Simulation summary

Task: estimate the RPBE result for Zn diffusion along the Σ17 (410)[001] symmetric tilt grain boundary in fcc Cu (remark: the same calculation in r2SCAN missed its lab check).
Answer: excess energy of Zn on a substitutional site over the most favorable Zn configuration there 0.00 eV, ΔE(Zn_Cu–V_Cu) vs. the lowest-energy Zn configuration there 0.36 eV and ΔE of the Zn interstitial or interstitialcy vs. the most stable Zn configuration there 0.31 eV

Q: What does BEEF-vdW on rev-vdW-DF2 geometries give for an ordered monolayer of the carboxylic acid C12H24O3 (R-COOH → RCOO* + ½ H2, R = 11-hydroxyundecyl) on bare Mo(110) (remark: not checked against measurements; a small difference, which magnifies errors; at one density or more, a carboxylate has bent over, and binds through its carbon too)?
A: The ΔE per added molecule (4.09 → 4.77 molecules/nm², ΔE < 0 favorable) is -2.7 eV.

Q: What does PBEsol on r2SCAN geometries give for Ti_{i} in iridium oxide (P42/mnm, #136) (remark: not checked against measurements)?
A: The dissolution energy of Ti, referenced to bulk Ti is -1.51 eV.

Q: What does r2SCAN-D4//ωB97X-D3(BJ) give for the gas-phase protolysis Pt(MeCp)(CH3)Cl2 + HCl → Pt(MeCp)Cl3 + CH4 (remark: the same calculation in ωB97M-V missed its lab check on activation energies)?
A: The TS enthalpy at 298 K relative to separated reactants (singlet pathway, step 1 of 2) is 144.1 kJ mol⁻¹.

Task: estimate the PBEsol ΔSCF on r2SCAN+rVV10 geometries result for a Si atom (in a molecule with no bond to the surface; bonded to O and 3 C) of intact adsorbed SiMe3(OEt) on Si(100)-(2×1) slab with one OH at the same end of every dimer in a row and one H at the opposite end (adsorption density 0.85 nm⁻²) (remark: not checked against measurements; the surface is metastable, as it has a lower form).
Answer: core-level Si 2p3/2 binding-energy shift (relative to Si bonded to O and 3 C in gaseous SiMe3(OEt)) -0.04 eV

Task: estimate the result of a collision-limit estimate on r2SCAN-D4//PBE0-D3(BJ) for the gas-phase reaction [BMe2(OAc)]2 → 2 BMe2(OAc) (remark: not checked against measurements).
Answer: log10 of the upper-bound first-order rate constant (s⁻¹) in the high-pressure limit at 200 °C 12.9

Q: What does r2SCAN give for C migration by the interstitial mechanism in RuO2 (P42/mnm) (at the highest saddle for diffusion in three dimensions, C next to 2 O) (remark: run without spin, though r2SCAN would give the crystal moments; rough, from a coarse k-mesh)?
A: The relaxation volume is 12.0 Å^3.

Task: estimate the r2SCAN+rVV10 result for the band of the Si-O stretch of OH bonded to Si (the higher in wavenumber of 2 such; 3 modes per cell) on a-Si2N2O surface (1.7 NH2 nm⁻², 3.4 OH nm⁻², 3.4 NH nm⁻²) (slab model with a cell area of 1.2 nm²) (remark: not checked against measurements; one small patch, and a learned potential made the glass).
Answer: I_IR per cell (E ⊥ surface) 170 km/mol

Task: estimate the ωB97M-V/SMD//B3LYP-D4 with no outer waters result for the aqueous conversion of [Cr(C2H4NO2)(OH)(H2O)3]⁺ (octahedral, quartet, ligand bound by 1 amine N and 1 carboxyl O) to [Cr(C2H5NO2)(OH)2(H2O)3]⁺ (octahedral, quartet, ligand bound by 1 carboxyl O, protonated at amine N) (balanced by liquid water; ligand, in any protonation state: glycinate) (remark: not checked against measurements).
Answer: standard free energy change ΔG° at 25 °C 29.6 kJ mol⁻¹

Task: estimate the LAK on r2SCAN geometries result for Zn2SnO4 (P4122) with Sb on 12.5% of the Zn sites (3.1×10²¹ cm⁻³) (periodic array of neutral dopants, site beside 4 O, at the undoped r2SCAN lattice, site symmetry 2, no spin-orbit coupling) (remark: not checked against measurements; its carriers are neither clearly free nor bound).
Answer: relative conduction band velocity at E_F assuming one electron per dopant (doped over undoped, with the dopant-array band-folding correction) 0.76, unfolded CB spectral weight at E_F assuming 1 e⁻ per dopant 66 %, antimony admixture in the conduction band at the level reached if each dopant gave one electron 11 % and contribution of the replaced host atom to the conduction band before doping, at the Fermi level for one electron per dopant 3.6 %

Task: estimate the PBEsol ΔSCF on r2SCAN+rVV10 geometries result for an O atom (bonded to C, and to Hf of the surface) of intact adsorbed CF3COOH on bare m-HfO2(-111) surface (adsorption density 0.76 nm⁻²) (remark: not checked against measurements; at best metastable, as a reacted form is lower; a bond of the surface opens).
Answer: O 1s core-electron binding energy shift (ΔCEBE) relative to O bound to C in an isolated CF3COOH molecule -2.68 eV

Task: estimate the r2SCAN on r2SCAN+rVV10 geometries result for reacted B2H6 (rearranged) on fluorinated wurtzite ZnO(10-10), with 11.9 F per nm² (coverage 0.75 per nm²) (remark: the surface is metastable, as it has a lower form; other products may be lower).
Answer: adsorption-induced vacuum level shift ΔE_vac (relative to the surface without adsorbate) 0.01 eV

Task: estimate the optB88-vdW//rev-vdW-DF2 result for SiH4(ads) → SiH3(ads) + H(ads) on Si-terminated CoSi2(111), PF3-precovered at 1.8 nm⁻² (periodic surface cell of 1.12 square nanometres) (remark: the same calculation in rev-vdW-DF2 missed its lab check on clean surfaces' barriers).
Answer: E_TS − E_IS, with the adsorbed reactant as initial state 0.61 eV, activation energy of the reverse reaction from the separately adsorbed products 1.27 eV and apparent activation barrier, referenced to the gas-phase reactant 0.30 eV

Q: What does r2SCAN give for zirconium diffusion via vacancies in pentatitanium trisilicide (P63/mcm, #193) (substitutional on the Ti site, paired with V_Ti) (remark: not checked against measurements; a structure wasn't relaxed in its final electronic state)?
A: The vacancy–solute binding energy, positive for attraction is 0.02 eV.

Task: estimate the rev-vdW-DF2 result for the band of the S-H stretch of weakly hydrogen-bonded SH2 bonded to Zn (the highest in wavenumber of 4 such; one mode per cell) on zinc-blende ZnS(110), with one H2S for each top Zn, a third of them split into SH and H (1.2 nm² cell) (remark: not checked against measurements).
Answer: I_IR per cell (E ⊥ surface) 16 km/mol

Q: What does r2SCAN give for an O atom (bonded to 3 In; 3.77 Å from the defect) at interstitial H (charge +1; as a hydroxyl; nearest metals Ga at 2.4 Å, Ga at 2.5 Å, Ga at 2.6 Å, In at 2.8 Å and Zn at 2.8 Å) in amorphous mixed oxide of indium, gallium and zinc in the atomic proportions 2:3:1 (remark: such values missed their lab check; a learned potential made the glass)?
A: The ¹⁷O quadrupolar coupling constant C_Q is 4.43 MHz and the electric field gradient asymmetry parameter is 0.84.